Simulation summary

compound	space group	functional	average Bader volume of Fr [Å^3]	average Bader volume of Pa [Å^3]	average Bader volume of F [Å^3]
Fr₃PaF₈	No. 139	r²SCAN	40.5	14.9	16.0